r2SCAN+rVV10 predicts that the reaction O-Zr(NMe2)3* → O-Zr(NMe2)(NMeCH2)* + HNMe2 (hydrogen transfer between ligands; following O-H* + Zr(NMe2)4 → O-Zr(NMe2)3* + HNMe2; the grafted Zr is bonded to one O and one OH of the surface) on α-cristobalite SiO2(101) terminated by 4.9 non-geminal single silanol groups per nm² (surface supercell of 1.63 nm²) has a transition-state interatomic distance of the H–N bond made in the reaction of 1.35 Å, a transition-state interatomic distance of the Zr–C bond made in the reaction of 2.38 Å, a transition-state interatomic distance of the C–H bond broken in the reaction of 1.45 Å, a transition-state interatomic distance of the Zr–N bond broken in the reaction of 2.23 Å and a lower bound on the imaginary frequency of the transition state of 1403 cm⁻¹. r2SCAN+rVV10 predicts that the reaction O-H* + Ti(NMe2)4 → O-Ti(NMe2)3* + HNMe2 (Ti(NMe2)4 = tetrakis(dimethylamido)titanium) on amorphous HfO2 with 6.7 OH per nm² (1.19 nm² cell) (remark: one patch of a glass that a learned potential made; other bonds change too) has a dTS(H–N) of the bond formed in the reaction of 1.29 Å, a dTS(Ti–O) of the bond formed in the reaction of 3.22 Å, an O–H separation at the saddle point for the bond that breaks of 1.20 Å, a Ti–N separation at the saddle point for the bond that breaks of 2.04 Å, a lower bound on the imaginary frequency of the transition state of 711 cm⁻¹ and a zero-point correction to the activation energy measured from the separated reactants of 0.06 eV. r2SCAN+rVV10 predicts that the reaction O-H* + Hf(NMe2)4 → O-Hf(NMe2)3* + HNMe2 (first ligand exchange) on hydroxylated hexagonal La2O3(0001) surface with 10.0 OH/nm² (surface supercell of 1.20 nm²) has a transition-state interatomic distance of the H–N bond made in the reaction of 1.43 Å, a transition-state interatomic distance of the Hf–O bond made in the reaction of 2.19 Å, a transition-state interatomic distance of the O–H bond broken in the reaction of 1.13 Å, a transition-state interatomic distance of the Hf–N bond broken in the reaction of 2.38 Å and a lower bound on the imaginary frequency of the transition state of 287 cm⁻¹. r2SCAN+rVV10 predicts that the reaction AlMe2(OiPr) → C5H12AlO* + H* (by C-H scission, with the H going to the surface's N; AlMe2(OiPr) = isopropoxodimethylaluminium) on clean (100)-oriented TiN surface (supercell area of 1.16 nm²) has a dTS(H–N) of the bond formed in the reaction of 1.20 Å, a C–H separation at the saddle point for the bond that breaks of 1.55 Å and a lower bound on the imaginary frequency of the transition state of 945 cm⁻¹. r2SCAN+rVV10 gives the reaction C6H4N3* + H2 → benzotriazole + H* at a full inhibitor layer of benzotriazole (bound by benzotriazole → C6H4N3* + ½ H2; 4.7 per nm²) on clean copper (111) surface (supercell area of 1.48 nm²) a dTS(H–N) of the bond formed in the reaction of 1.33 Å, a H-H distance at the transition state, for a bond that the reaction breaks of 1.00 Å, a N-Cu interatomic distance at the TS geometry (min. of 3 bonds broken in the reaction) of 1.93 Å, a longest of the 3 scissile N–Cu bond lengths in the TS geometry of 2.61 Å, a lower bound on the imaginary frequency of the transition state of 1141 cm⁻¹ and a zero-point correction to the activation energy measured from the separated reactants of 0.08 eV. r2SCAN+rVV10 predicts that the reaction N-Ta(NtBu)(NEt2)2* + NH3 → N-Ta(NtBu)(NH2)(NEt2)* + HNEt2 (co-reactant's ligand exchange; following N-H* + Ta(NtBu)(NEt2)3 → N-Ta(NtBu)(NEt2)2* + HNEt2; the grafted Ta is bonded to one NH of the surface) on NH2/NH-terminated β-Si3N4(0001) (6.0 NH2 nm⁻², 6.0 NH nm⁻²) (surface supercell of 1.50 nm²) has a transition-state interatomic distance of the H–N bond made in the reaction of 1.25 Å, a transition-state interatomic distance of the Ta–N bond made in the reaction of 2.28 Å, a transition-state interatomic distance of the N–H bond broken in the reaction of 1.35 Å, a transition-state interatomic distance of the Ta–N bond broken in the reaction of 2.25 Å and a lower bound on the imaginary frequency of the transition state of 1149 cm⁻¹. r2SCAN+rVV10 gives the reaction NH2* + H* → NH3(g) (recombinative desorption) at an adatom and the nearest rest atom (N-H and In-NH2) on otherwise H-covered InN(0001)-(2×2) N-adatom surface (surface supercell of 1.30 nm²) a transition-state interatomic distance of the H–N bond made in the reaction of 1.28 Å, a transition-state interatomic distance of the N–H bond broken in the reaction of 1.43 Å, a transition-state interatomic distance of the In–N bond broken in the reaction of 2.32 Å and a lower bound on the imaginary frequency of the transition state of 1315 cm⁻¹. r2SCAN+rVV10 predicts that the reaction O-H* + SiH2(NHtBu)2 → O-SiH2(NHtBu)* + tBuNH2 (first ligand exchange) on hydroxylated α-Al2O3(0001) surface (15.3 bridging OH nm⁻²) (surface supercell of 1.37 nm²) has a transition-state interatomic distance of the H–N bond made in the reaction of 1.98 Å, a transition-state interatomic distance of the Si–O bond made in the reaction of 1.80 Å, a transition-state interatomic distance of the O–H bond broken in the reaction of 0.99 Å, a transition-state interatomic distance of the Si–N bond broken in the reaction of 1.80 Å and a lower bound on the imaginary frequency of the transition state of 973 cm⁻¹. r2SCAN+rVV10 gives the reaction NH3 → NH2* + H* (dissociative adsorption) on bare Ir(111) (1.02 nm² cell) a transition-state interatomic distance of the H–N bond broken in the reaction of 1.67 Å and a lower bound on the imaginary frequency of the transition state of 823 cm⁻¹. r2SCAN+rVV10 predicts that the reaction O-H* + Ti(NMe2)4 → O-Ti(NMe2)3* + HNMe2 (first ligand exchange) on monoclinic ZrO2(-111) ALD starting surface with 4.5 bridging hydroxyls (OH) per nm² (surface supercell of 1.33 nm²) has a transition-state interatomic distance of the H–N bond made in the reaction of 1.32 Å, a transition-state interatomic distance of the Ti–O bond made in the reaction of 2.06 Å, a transition-state interatomic distance of the O–H bond broken in the reaction of 1.21 Å, a transition-state interatomic distance of the Ti–N bond broken in the reaction of 2.13 Å and a lower bound on the imaginary frequency of the transition state of 922 cm⁻¹. r2SCAN+rVV10 predicts that the reaction N-H* + HfCp(NMe2)3 → N-Hf(C5H5)(NMe2)2* + HNMe2 (HfCp(NMe2)3 = (cyclopentadienyl)tris(dimethylamido)hafnium) on a-Si2N2O (NH2: 1.7 nm⁻², OH: 3.4 nm⁻², NH: 3.4 nm⁻²) (supercell area of 1.18 nm²) (remark: one patch of a glass that a learned potential made; the slab has a lower form) has a dTS(H–N) of the bond formed in the reaction of 1.39 Å, a dTS(Hf–N) of the bond formed in the reaction of 2.51 Å, a N–H separation at the saddle point for the bond that breaks of 1.23 Å and a lower bound on the imaginary frequency of the transition state of 966 cm⁻¹.